First-principles data

According to r2SCAN+U, Rb4PbCu3F12 in Im-3m, no. 229 has a mean Bader basin volume (Rb) of 23.5 Å³, a mean Bader basin volume (Pb) of 19.1 Å³, a mean Bader basin volume (Cu) of 8.9 Å³ and a mean Bader basin volume (F) of 14.1 Å³.

At the r²SCAN level, La3BS6 in Cmc2_1, no. 36 shows a mean Bader basin volume (La) of 21.5 Å³, a mean Bader basin volume (B) of 4.3 Å³ and a mean Bader basin volume (S) of 29.9 Å³.